Compound & Symmetry & System & Functional & Remark & Result \\
\hline
Mg & I4/mmm, no. 139 & - & TASK & not checked against measurements; the lattice has imaginary phonons at 295 K in one or more functionals & product ρλ of resistivity and mean free path (constant mean free path, along a) 9.59 ×10⁻¹⁶ Ω m²; product ρλ of resistivity and mean free path (constant mean free path, along c) 9.61 ×10⁻¹⁶ Ω m²; product ρλ of resistivity and mean free path (constant mean free path, averaged over directions) 9.60 ×10⁻¹⁶ Ω m² \\
monoclinic HfO2 & P21/c, no. 14 & carbon at an interstitial site (C_{i}), ground-state configuration along the migration path & DFT (r2SCAN) & a rival form or path lies close; not checked against measurements & lowest principal value of the elastic dipole (positive if it expands the crystal) (charge +4, Fermi level at the valence band top) 12.0 eV; middle principal value of the elastic dipole (positive if it expands the crystal) (charge +4, Fermi level at the valence band top) 13.7 eV; highest principal value of the elastic dipole (positive if it expands the crystal) (charge +4, Fermi level at the valence band top) 25.7 eV \\
otherwise H-terminated Si(001)-2×1 & - & band of the twist of GeH2 bonded to two Si (mixed with the wag of GeH2 bonded to two Si; one mode per cell) at the reacting site before the step Cl* + H* → HCl(g) (with both atoms from the first of two neighbouring top atoms that aren't dimerised (SiH-Cl and GeH-H); each site atom also has an outer H), cell area 2.4 nm² & rev-vdW-DF2 & - & harmonic wavenumber 548 cm-1 \\
the reactant complex of the gas-phase protolysis NbF5 + (CH3)3CNH2 → Nb((CH3)3CNH)F4 + HF & - & singlet & ωB97M-V//ωB97X-D3(BJ) & not checked against measurements & enthalpy at 298 K relative to the separated reactants -131.5 kJ/mol \\